First-principles data

Ti(NH)F(ads) → TiNF(ads) + H(ads) on TiN(100) with mixed N/Ti termination was studied in RPBE//rev-vdW-DF2 (remark: the barrier may be too low, as DFT didn't follow the whole path), where its activation barrier from the adsorbed reactant equals 1.03 eV.

Within transition-state theory on ωB97M-V//r2SCAN+rVV10, the reaction Mo(MeCp)(CO)2(NO) → Mo(MeCp)(CO)(NO)* + CO (Mo(MeCp)(CO)2(NO) = dicarbonyl(methylcyclopentadienyl)(nitrosyl)molybdenum) at a full inhibitor layer of bis(dimethylamino)dimethylsilane (bound by SiMe2(NMe2)2 + H* → SiC4H12N* + C2H7N; 1.8 per nm²) on a-Al2O3 (7.2 OH/nm²) (1.11 nm² surface unit cell, gas-phase pressure of 10 Pa) (remark: not checked against measurements; an unconfirmed saddle; one patch of a glass that a learned potential made; the slab has a lower form; with estimated vibrations) is found to have a log10 of the rate constant of the reaction from the adsorbed state in s⁻¹ (250 °C) of -6.4.

Within r2SCAN+rVV10//rev-vdW-DF2, CH2NH2 adsorbed on the Si-terminated C54 TiSi2(111) surface (remark: the same calculation in rev-vdW-DF2 missed its lab check) is found to have a formation energy (against CH4(g), NH3(g) and H2(g)) of 0.75 eV.

A W atom (bonded to 1 O at 2.12 Å and 8 W at 2.57 to 3.19 Å; in the electrode's outer plane) in a stack of monoclinic HfO2(010) between W(110) electrodes with 5.6 more O per nm² was studied in r2SCAN ΔSCF (remark: atoms' shifts narrowly missed their lab check; one small model of the interface), where its core-level W 4f7/2 binding energy (from the Fermi level, calibrated to one measured line) equals 30.87 eV and its core-level W 4f binding-energy shift (relative to the mean line inside the electrode) equals -0.22 eV.